Computed values

Q: What does TM give for neutral Pd on the Au site (PdAu) (next to 4 Au and 8 Pd) in Au4Pd3 [Immm, No. 71] (supercell size: 35 atoms)?
A: The average DOS within approximately ±0.4 eV of the Fermi level is 0.822 states/eV per atom.

Task: estimate the rev-vdW-DF2 result for La3Pt4Zn4 [C2/m, No. 12].
Answer: average DOS within approximately ±0.4 eV of the Fermi level 0.513 states/eV per atom

Task: estimate the MVS result for the neutral Li interstitial (Li_{i}) in Cl2HLa [P63/mmc, No. 194] (supercell size: 32 atoms).
Answer: calculated widest band gap in the vicinity of the Fermi level 5.036 eV and calculated energy gap between occupied and unoccupied states 0.000 eV

Q: What does optB88-vdW give for Nb3Ir5 [Amm2]?
A: The average DOS within approximately ±0.4 eV of the Fermi level is 0.697 states/eV per atom.